Simulation summary

r2SCAN gives CsBe4As3 (P4/mmm, No. 123) a calculated band gap of 0.92 eV.

EV93 predicts that Ag6ZnGa (P-6m2, No. 187) (at 9 GPa) has a calculated band gap of 0.00 eV.